First-principles data

| compound | symmetry | system | method | result |
|---|---|---|---|---|
| GdScSi | I4/mmm | 155Gd Mössbauer spectrum | r²SCAN | isomer shift against a source in SmPd3 (Gd) 0.43 mm/s; quadrupole coupling (Gd) -1.91 mm/s; field gradient Vzz (Gd) -4.34 ×10²¹ V/m²; field gradient's asymmetry (Gd) 0.00 |
| CuNiHfMg | F-43m, no. 216 | - | r²SCAN | reflectance (450 nm) 42 %; reflectance (550 nm) 44 %; reflectance (633 nm) 43 %; reflectance (650 nm) 43 % |
| VNaKO3 | C2/c, no. 15 | - | r2SCAN+U shifted to the HSE06 gap | onset of direct absorption at 1 per μm 3.33 eV; theoretical onset above band gap 0.10 eV; onset of direct absorption at 10 per μm 4.40 eV; direct absorption at 589 nm 0.00 per μm; efficiency of an ideal solar cell 0.5 μm thick by direct absorption 1.4 % |
| ordered Ba0.75Ca0.25Mg2 | R3m, no. 160 | - | r²SCAN | interband ε2 (3 eV) 6.7; interband ε2 (5 eV) 1.7 |
| C8H12CdN6O4S2 | P21/c | - | r2SCAN+rVV10 | electrons per atom (filled shells, Cd 4d) 10; band centre from the valence band top (filled shells, Cd 4d) -7.11 eV; electrons per atom (filled shells, C 2p) 2.4; band centre from the valence band top (filled shells, C 2p) -5.60 eV; electrons per atom (filled shells, O 2p) 5.0; band centre from the valence band top (filled shells, O 2p) -4.65 eV |
| Rb2NpBr4F2 | C2/m | - | HSE | theoretical least direct gap 3.21 eV |
| CeBaLiBr6 | P-31c, no. 163 | - | HSE | sizes of the largest moments within atomic spheres (Ce) 0.99 μB |
| K2HgPt(CN)6·2H2O | P2_1/c, no. 14 | - | r2SCAN+rVV10 | electrons per atom (filled shells, K 3p) 6.0; band centre from the valence band top (filled shells, K 3p) -10.66 eV; electrons per atom (filled shells, Hg 5d) 9.8; band centre from the valence band top (filled shells, Hg 5d) -5.70 eV; electrons per atom (filled shells, Pt 5d) 8.6; band centre from the valence band top (filled shells, Pt 5d) -2.23 eV |
| Ti10BSb6 | P-31m, no. 162 | - | r²SCAN | nearest neighbours (Ti–B) 2.28 Å; nearest neighbours (Ti–Ti) 2.72 Å; nearest neighbours (Ti–Sb) 2.74 Å |
| Pb4KO8 | Cm, no. 8 | - | r²SCAN | states at Fermi level with spin-orbit coupling 0.11 per eV per atom |
| BiAgLi2Cl6 | R3, no. 146 | - | r²SCAN | electron mass (in the ab plane) 0.76 m_e; electron mass (along c) 1.8 m_e |
| Sn2GaMg6 | Immm, no. 71 | - | r²SCAN | nearest neighbours (Mg–Ga) 2.77 Å; nearest neighbours (Mg–Sn) 2.92 Å |